Q: What does DFT-r2SCAN give for the (011) surface of GaTi₂V₂Se₈ in Imm2 (top layer Ga, then Se and, on the other side, top layer Ti, then 3 Se)?
A: The surface energy γ̄ (mean of top and bottom surfaces) is 0.62 J/m^2 and the mean direction-averaged surface stress (tensile positive) is -0.1 N/m.

Q: What does DFT-r2SCAN give for the (100) surface of MnCoSb in Fm3̄m (top layer 4 Co, then Sb and, on the other side, top layer Mn₄Sb₄, then 4 Co)?
A: The surface energy γ̄ (mean of top and bottom surfaces) is 1.33 J/m^2 and the mean direction-averaged surface stress (tensile positive) is 0.8 N/m.

Task: estimate the DFT-r2SCAN result for the (100) surface of Sc₃Mg₂ in P4/mmm (top layer 3 Mg (out of ScMg₄), then 5 Sc and, on the other side, top layer ScMg (out of ScMg₄), then 5 Sc).
Answer: surface energy γ̄ (mean of top and bottom surfaces) 1.20 J/m^2 and mean direction-averaged surface stress (tensile positive) 1.4 N/m

Task: estimate the DFT-r2SCAN result for the (112) surface of YPS₄ in I4₁/acd (top layer S, then half a plane of S and S).
Answer: surface energy γ̄ (mean of top and bottom surfaces) 0.26 J/m^2 and mean direction-averaged surface stress (tensile positive) 0.1 N/m

Q: What does DFT-r2SCAN give for the (101̄1) surface of NbP in P6̄m2 (top layer P, then Nb and, on the other side, top layer Nb, then P)?
A: The surface energy γ̄ (mean of top and bottom surfaces) is 2.19 J/m^2 and the mean direction-averaged surface stress (tensile positive) is 2.3 N/m.

Q: What does DFT-r2SCAN give for the (010) surface of YScAu₆ in Pmm2 (top layer YAu, then 2 Au and, on the other side, top layer 2 Au, then ScAu)?
A: The surface energy γ̄ (mean of top and bottom surfaces) is 1.20 J/m^2 and the mean direction-averaged surface stress (tensile positive) is 1.1 N/m.

Task: estimate the r²SCAN+rVV10 result for the (210) surface of In₃AlAs₄ in P4̄3m (top layer half a plane of As, then 2 In and, on the other side, top layer half a plane of As, then As and InAl).
Answer: surface energy γ̄ (mean of top and bottom surfaces) 1.03 J/m^2 and mean direction-averaged surface stress (tensile positive) 1.4 N/m

Q: What does DFT-r2SCAN give for the (011) surface of CaLa3Au2 in Pmc21 (ending in LaAu over Ca and, on the other side, ending in Au over CaLa)?
A: The surface energy γ̄ (mean of top and bottom surfaces) is 0.88 J/m^2 and the mean direction-averaged surface stress (tensile positive) is 0.9 N/m.

Q: What does DFT-r2SCAN give for the (10-10) surface of Ni3Cu in P-6m2 (ending in 2 Ni over NiCu and, on the other side, ending in NiCu over 2 Ni)?
A: The surface energy γ̄ (mean of top and bottom surfaces) is 2.07 J/m^2 and the mean direction-averaged surface stress (tensile positive) is 1.5 N/m.

Task: estimate the DFT-r2SCAN result for the (001) surface of L10 FePd in P4/mmm (ending in Pd over Fe and, on the other side, ending in Fe over Pd).
Answer: surface energy γ̄ (mean of top and bottom surfaces) 2.06 J/m^2 and mean direction-averaged surface stress (tensile positive) 2.0 N/m

Q: What does r²SCAN+rVV10 give for the (100) surface of Dy2CdS4 in Fd-3m (ending in half a plane of Cd over Dy2S4)?
A: The surface energy γ̄ (mean of top and bottom surfaces) is 0.77 J/m^2, the position of filled surface states above the valence band edge is 0.15 eV and the mean direction-averaged surface stress (tensile positive) is 0.6 N/m.

Q: What does DFT-r2SCAN give for the (011) surface of BaMgInAl₂ in Imm2 (top layer half a plane of Ba, then Al and, on the other side, top layer half a plane of Ba, then Mg)?
A: The surface energy γ̄ (mean of top and bottom surfaces) is 0.84 J/m^2 and the mean direction-averaged surface stress (tensile positive) is 0.9 N/m.

Task: estimate the DFT-r2SCAN result for the (001) surface of La5Ti2O12 in C2/m (ending in LaO2 over 2 O and, on the other side, ending in La over 2 O).
Answer: surface energy γ̄ (mean of top and bottom surfaces) 0.97 J/m^2 and mean direction-averaged surface stress (tensile positive) 0.4 N/m

Q: What does DFT-r2SCAN give for the (111) surface of Mg3MnNi2 in Fd-3m (ending in Mn over 3 Mg and, on the other side, ending in 3 Mg over 3 Ni)?
A: The surface energy γ̄ (mean of top and bottom surfaces) is 1.18 J/m^2 and the mean direction-averaged surface stress (tensile positive) is 0.8 N/m.

Task: estimate the DFT-r2SCAN result for the (100) surface of MnCu₇ in Fm3̄m (top layer 4 Cu, then MnCu₃ and, on the other side, top layer MnCu₃, then 4 Cu).
Answer: surface energy γ̄ (mean of top and bottom surfaces) 1.66 J/m^2 and mean direction-averaged surface stress (tensile positive) 1.3 N/m

Q: What does DFT-r2SCAN give for the (100) surface of ZrFe₅P₃ in Pnma (top layer Fe, then P and, on the other side, top layer 2 Fe, then Fe)?
A: The surface energy γ̄ (mean of top and bottom surfaces) is 1.92 J/m^2 and the mean direction-averaged surface stress (tensile positive) is 0.3 N/m.

Task: estimate the DFT-r2SCAN result for the (0001) surface of LaCuSi in P6₃/mmc (top layer La, then CuSi and, on the other side, top layer CuSi, then La).
Answer: surface energy γ̄ (mean of top and bottom surfaces) 1.64 J/m^2 and mean direction-averaged surface stress (tensile positive) 2.1 N/m

Q: What does DFT-r2SCAN give for the (011) surface of CaRuZn in Imma (ending in Zn over Ca and, on the other side, ending in Ca over Ru2Zn)?
A: The surface energy γ̄ (mean of top and bottom surfaces) is 1.04 J/m^2 and the mean direction-averaged surface stress (tensile positive) is 2.5 N/m.

Task: estimate the r²SCAN+rVV10 result for the (012) surface of Ba₁₂FeSi₃S₂₀ in Pm (top layer 2 Ba, then 2 S, Ba₂S₂, 4 S, 2 Ba, Si₂S₂ and SiS₂ and, on the other side, top layer Ba, then Ba and S).
Answer: surface energy γ̄ (mean of top and bottom surfaces) 0.61 J/m^2 and mean direction-averaged surface stress (tensile positive) 0.4 N/m

Task: estimate the DFT-r2SCAN result for the (100) surface of CaCoN in P42/mmc (ending in Co2N over Ca2N and, on the other side, ending in Ca2N over Co2N).
Answer: surface energy γ̄ (mean of top and bottom surfaces) 1.51 J/m^2 and mean direction-averaged surface stress (tensile positive) 1.4 N/m

Q: What does DFT-r2SCAN give for the (111) surface of A15 V3Au in Pm-3n (ending in Au over 3 V and, on the other side, ending in 3 V over Au)?
A: The surface energy γ̄ (mean of top and bottom surfaces) is 2.43 J/m^2 and the mean direction-averaged surface stress (tensile positive) is 0.9 N/m.

Q: What does DFT-r2SCAN give for the (001) surface of double perovskite La₂NiRuO₆ (top layer 2 O, then NiRu and, on the other side, top layer La₂O₂, then 2 O)?
A: The surface energy γ̄ (mean of top and bottom surfaces) is 1.52 J/m^2 and the mean direction-averaged surface stress (tensile positive) is 1.5 N/m.

Q: What does DFT-r2SCAN give for the (100) surface of Fe₂Al₃Si in Fd3̄m (top layer half a plane of Al, then Al)?
A: The surface energy γ̄ (mean of top and bottom surfaces) is 1.78 J/m^2 and the mean direction-averaged surface stress (tensile positive) is 1.0 N/m.

Task: estimate the DFT-r2SCAN result for the (100) surface of Sc5Ag4Zn in P4/mmm (ending in Zn (out of Ag4Zn) over 5 Sc and, on the other side, ending in 4 Ag (out of Ag4Zn) over 5 Sc).
Answer: surface energy γ̄ (mean of top and bottom surfaces) 1.51 J/m^2 and mean direction-averaged surface stress (tensile positive) 1.1 N/m

Task: estimate the DFT-r2SCAN result for the (101̄1) surface of Th₇Ir₃ in P6₃mc (top layer Ir, then 2 Th (out of 3 Th) and 2 Th and, on the other side, top layer Th (out of 3 Th), then Th).
Answer: surface energy γ̄ (mean of top and bottom surfaces) 1.31 J/m^2 and mean direction-averaged surface stress (tensile positive) 1.2 N/m

Task: estimate the DFT-r2SCAN result for the (011) surface of Ti₃Mn₂RuSi₃ in Amm2 (top layer Ti, then Si and Ru and, on the other side, top layer Ti, then Si and Mn).
Answer: surface energy γ̄ (mean of top and bottom surfaces) 2.59 J/m^2 and mean direction-averaged surface stress (tensile positive) 2.0 N/m

Task: estimate the DFT-r2SCAN result for the (0001) surface of Ba₂IrO₆ in P6₃mc (top layer BaO₃, then Ir and, on the other side, top layer Ba, then 3 O).
Answer: surface energy γ̄ (mean of top and bottom surfaces) 0.41 J/m^2 and mean direction-averaged surface stress (tensile positive) 0.7 N/m

Q: What does r²SCAN+rVV10 give for the (01-18) surface of CdInPS in R3m (ending in CdInPS over CdInPS)?
A: The surface energy γ̄ (mean of top and bottom surfaces) is 0.71 J/m^2 and the mean direction-averaged surface stress (tensile positive) is 0.4 N/m.

Task: estimate the DFT-r2SCAN result for the (010) surface of LaRu₂RhB₂ in Cmmm (top layer LaRh, then B and, on the other side, top layer B, then 2 Ru).
Answer: surface energy γ̄ (mean of top and bottom surfaces) 2.06 J/m^2 and mean direction-averaged surface stress (tensile positive) 0.9 N/m

Q: What does DFT-r2SCAN give for the (001) surface of CoPd5 in Cmmm (ending in CoPd2 over 3 Pd and, on the other side, ending in 3 Pd over CoPd2)?
A: The surface energy γ̄ (mean of top and bottom surfaces) is 1.77 J/m^2 and the mean direction-averaged surface stress (tensile positive) is 2.0 N/m.

Q: What does DFT-r2SCAN give for the (100) surface of Sr₂RhPdGa₄ in Amm2 (top layer half a plane of Ga, then Ga and SrRh and, on the other side, top layer half a plane of Ga, then SrPd)?
A: The surface energy γ̄ (mean of top and bottom surfaces) is 0.99 J/m^2 and the mean direction-averaged surface stress (tensile positive) is 0.0 N/m.

Q: What does DFT-r2SCAN give for the (100) surface of Sr4Ca3Mg in P4/mmm (ending in Ca2Mg (out of Ca3Mg) over 4 Sr and, on the other side, ending in Ca (out of Ca3Mg) over 4 Sr)?
A: The surface energy γ̄ (mean of top and bottom surfaces) is 0.52 J/m^2 and the mean direction-averaged surface stress (tensile positive) is 0.2 N/m.